First-principles data

formula  symmetry  system  method  remark  mean density of states in a window of roughly ±0.2 eV centred on EF [states/eV per atom]  strain energy [meV/atom]
InSnO3Br  Pmmm  +2.4% biaxial strain in the (001) plane, other dimensions held  GGA-PBEsol  doubtful  0.171  15.70